Ge2SbAlTe5 (P3m1), +2% biaxial strain in the (0001) plane by rev-vdW-DF2 → out-of-plane strain normal to (0001) -2.115 %
HgZnS2 (P3m1), -2.4% biaxial strain in the (0001) plane by PBEsol → out-of-plane strain normal to (0001) 1.815 %
GaAlSb2 (R3m), -1% biaxial strain in the (0001) plane by LDA → out-of-plane strain normal to (0001) 0.564 %
molybdenum sulfoselenide (MoSeS) (P-3m1), +1.6% biaxial strain in the (0001) plane by r²SCAN+D3(BJ) → out-of-plane strain normal to (0001) -0.629 %
FePtNi4 (P3m1), -1% biaxial strain in the (0001) plane by PBEsol → out-of-plane strain normal to (0001) 0.736 %
chromium disilicide (CrSi2) (P6_422), -1.5% biaxial strain in the (0001) plane by PBE → out-of-plane strain normal to (0001) 0.808 %
Ag2Cu2Al (R3m), -1.6% biaxial strain in the (0001) plane by PBEsol → out-of-plane strain normal to (0001) 1.310 %
K4ZnP2 (R-3m), +4.5% biaxial strain in the (0001) plane by PBEsol → out-of-plane strain normal to (0001) -1.411 %
In3Al2As5 (R3m), +1% biaxial strain in the (0001) plane by r2SCAN → out-of-plane strain normal to (0001) -0.526 %
titanium(IV) oxide (TiO2) (P3_221), +1.5% biaxial strain in the (0001) plane by PBEsol → out-of-plane strain normal to (0001) -1.997 %
In2S3 (R-3m), -1.5% biaxial strain in the (0001) plane by PBE+D3(BJ) → out-of-plane strain normal to (0001) 1.337 %
Cd2HgS2Se (P3m1), +1.6% biaxial strain in the (0001) plane by PBE → out-of-plane strain normal to (0001) -1.307 %
MgCdZn2O4 (P3m1), +1.5% biaxial strain in the (0001) plane by PBEsol → out-of-plane strain normal to (0001) -1.580 %
Ti5Al2C3 (R-3m), +1.5% biaxial strain in the (0001) plane by r2SCAN → out-of-plane strain normal to (0001) -0.643 %
GeSi5C5Sn (P3m1), +0.5% biaxial strain in the (0001) plane by PBE → out-of-plane strain normal to (0001) -0.290 %
Sc4AlN5 (R-3m), +1.2% biaxial strain in the (0001) plane by PBEsol → out-of-plane strain normal to (0001) -0.501 %
WSiC2 (P3m1), +1% biaxial strain in the (0001) plane by PBEsol → out-of-plane strain normal to (0001) -0.588 %
6H-carborundum (P6_3mc), +0.5% biaxial strain in the (0001) plane by PBE → out-of-plane strain normal to (0001) -0.094 %
RhPd (R-3m), +2.25% biaxial strain in the (0001) plane by PBEsol → out-of-plane strain normal to (0001) -1.598 %
GeSb2S4 (R3m), -0.8% biaxial strain in the (0001) plane by rev-vdW-DF2 → out-of-plane strain normal to (0001) 0.904 %
HfTiNbN3 (P3m1), -0.8% biaxial strain in the (0001) plane by PBE → out-of-plane strain normal to (0001) 0.750 %
Tl4Ga4S3Se5 (P3m1), -2% biaxial strain in the (0001) plane by PBE+D3(BJ) → out-of-plane strain normal to (0001) 1.240 %
MoP (P-6m2), +2% biaxial strain in the (0001) plane by PBE → out-of-plane strain normal to (0001) -1.188 %
Hf3VS8 (P-3m1), +1% biaxial strain in the (0001) plane by rVV10 → out-of-plane strain normal to (0001) -0.661 %
MgZn3O4 (P3m1), -1.2% biaxial strain in the (0001) plane by PBEsol → out-of-plane strain normal to (0001) 1.241 %
HfWCSi (R3m), -3% biaxial strain in the (0001) plane by PBEsol → out-of-plane strain normal to (0001) 3.834 %
SnSi5C6 (R3), -0.8% biaxial strain in the (0001) plane by PBEsol → out-of-plane strain normal to (0001) 0.202 %
InGa5Al2Se8 (P3m1), -3% biaxial strain in the (0001) plane by PBE+D3(BJ) → out-of-plane strain normal to (0001) 1.717 %
AgAsS2 (R-3), -2% biaxial strain in the (0001) plane by PBEsol → out-of-plane strain normal to (0001) 4.200 %
manganese germanium nitride (MnGeN2) (P3m1), -1% biaxial strain in the (0001) plane by PBE (remark: not the ground state) → out-of-plane strain normal to (0001) 0.428 %
V2WMoTe8 (P3m1), +0.5% biaxial strain in the (0001) plane by rev-vdW-DF2 → out-of-plane strain normal to (0001) -0.372 %
InGaAl2N4 (P3m1), +1% biaxial strain in the (0001) plane by PBE → out-of-plane strain normal to (0001) -0.506 %